Simulation summary

| Compound | Space group | Method | Result |
|---|---|---|---|
| barium calcium zinc fluoride BaCa2ZnF8 | P-1, triclinic | r2SCAN + spin-orbit coupling | valence spin splitting 0.00 meV; valence spin splitting coefficient α 0.00 eV Å; conduction spin splitting 0.00 meV; conduction spin splitting coefficient α 0.00 eV Å |
| Y(NH3)Br3 | P-1, triclinic | r2SCAN + spin-orbit coupling | valence spin splitting 0.00 meV; valence spin splitting coefficient α 0.00 eV Å; conduction spin splitting 0.00 meV; conduction spin splitting coefficient α 0.00 eV Å |
| thallium lead iodide Tl4PbI6 | Pbam, orthorhombic | r2SCAN + spin-orbit coupling | valence spin splitting 0.00 meV; valence spin splitting coefficient α 0.00 eV Å; conduction spin splitting 0.00 meV; conduction spin splitting coefficient α 0.00 eV Å |
| lithium silver calcium chloride LiAgCaCl4 | Imma, orthorhombic | r2SCAN + spin-orbit coupling | valence spin splitting 0.00 meV; valence spin splitting coefficient α 0.00 eV Å; conduction spin splitting 0.00 meV; conduction spin splitting coefficient α 0.00 eV Å |
| sodium strontium niobium selenide Na3Sr2NbSe6 | C2/m, monoclinic | r2SCAN + spin-orbit coupling | valence spin splitting 0.00 meV; valence spin splitting coefficient α 0.00 eV Å; conduction spin splitting 0.00 meV; conduction spin splitting coefficient α 0.00 eV Å |
| SrV2O6 | Pnma | r2SCAN + spin-orbit coupling | valence spin splitting 0.00 meV; valence spin splitting coefficient α 0.00 eV Å; conduction spin splitting 0.00 meV; conduction spin splitting coefficient α 0.00 eV Å |
| calcium rhodium iridium phosphide CaRhIrP2 | P3221, trigonal | r2SCAN + spin-orbit coupling | valence spin splitting 100 meV; conduction spin splitting 83 meV; conduction spin splitting coefficient α 0.91 eV Å |
| barium silver gallium fluoride BaAgGaF6 | P312, trigonal | r2SCAN + spin-orbit coupling | valence spin splitting 0.00 meV; conduction spin splitting 0.00 meV |
| Y2SiS5 | P21/c | r2SCAN + spin-orbit coupling | valence spin splitting 0.00 meV; valence spin splitting coefficient α 0.00 eV Å; conduction spin splitting 0.00 meV; conduction spin splitting coefficient α 0.00 eV Å |
| Bi2SiO5 (bismuth metasilicate) | Pnma, orthorhombic | r2SCAN + spin-orbit coupling | valence spin splitting 0.00 meV; valence spin splitting coefficient α 0.00 eV Å; conduction spin splitting 0.00 meV; conduction spin splitting coefficient α 0.00 eV Å |
| SrCa2TeO6 | P21/c, monoclinic | r2SCAN + spin-orbit coupling | valence spin splitting 0.00 meV; valence spin splitting coefficient α 0.00 eV Å; conduction spin splitting 0.00 meV; conduction spin splitting coefficient α 0.00 eV Å |
| zinc indium oxide Zn3In2O6 | P1, triclinic | r2SCAN + spin-orbit coupling | valence spin splitting 0.00 meV; valence spin splitting coefficient α 0.06 eV Å; conduction spin splitting 0.00 meV |
| RaGa2O4 | P6322 | r2SCAN + spin-orbit coupling | valence spin splitting 5 meV; valence spin splitting coefficient α 0.09 eV Å; conduction spin splitting 0.00 meV |
| Bi3O4F | C2/c, monoclinic | r2SCAN + spin-orbit coupling | valence spin splitting 0.00 meV; valence spin splitting coefficient α 0.00 eV Å; conduction spin splitting 0.00 meV; conduction spin splitting coefficient α 0.00 eV Å |
| lithium scandium tantalum oxide LiSc2TaO6 | R3, rhombohedral | r2SCAN + spin-orbit coupling | valence spin splitting 16 meV; conduction spin splitting 71 meV |
| calcium copper sulfide CaCu2S2 | P-3m1, trigonal | r2SCAN + spin-orbit coupling | valence spin splitting 0.00 meV; valence spin splitting coefficient α 0.00 eV Å; conduction spin splitting 0.00 meV; conduction spin splitting coefficient α 0.00 eV Å |
| Ca3GeSi2O9 | P-1, triclinic | r2SCAN + spin-orbit coupling | valence spin splitting 0.00 meV; valence spin splitting coefficient α 0.00 eV Å; conduction spin splitting 0.00 meV; conduction spin splitting coefficient α 0.00 eV Å |
| cesium rubidium calcium fluoride CsRb2Ca2F7 | I4/mmm, tetragonal | r2SCAN + spin-orbit coupling | valence spin splitting 0.00 meV; valence spin splitting coefficient α 0.00 eV Å; conduction spin splitting 0.00 meV; conduction spin splitting coefficient α 0.00 eV Å |
| Cs2Al2Si3O10 | Fdd2, orthorhombic | r2SCAN + spin-orbit coupling | valence spin splitting 0.00 meV; conduction spin splitting 0.00 meV |
| MgB2S4O16 | C2/c, monoclinic | r2SCAN + spin-orbit coupling | valence spin splitting 0.00 meV; valence spin splitting coefficient α 0.00 eV Å; conduction spin splitting 0.00 meV; conduction spin splitting coefficient α 0.00 eV Å |
| rubidium thallium zinc fluoride RbTl2Zn2F7 | I4/mmm, tetragonal | r2SCAN + spin-orbit coupling | valence spin splitting 0.00 meV; valence spin splitting coefficient α 0.00 eV Å; conduction spin splitting 0.00 meV; conduction spin splitting coefficient α 0.00 eV Å |
| rubidium sodium lithium bromide RbNaLiBr3 | C2/m, monoclinic | r2SCAN + spin-orbit coupling | valence spin splitting 0.00 meV; valence spin splitting coefficient α 0.00 eV Å; conduction spin splitting 0.00 meV; conduction spin splitting coefficient α 0.00 eV Å |
| Rb4OSe | Fddd, orthorhombic | r2SCAN + spin-orbit coupling | valence spin splitting 0.00 meV; valence spin splitting coefficient α 0.00 eV Å; conduction spin splitting 0.00 meV; conduction spin splitting coefficient α 0.00 eV Å |
| Na2PtF6 (sodium hexafluoroplatinate) | P321, trigonal | r2SCAN + spin-orbit coupling | valence spin splitting 13 meV; conduction spin splitting 0.00 meV |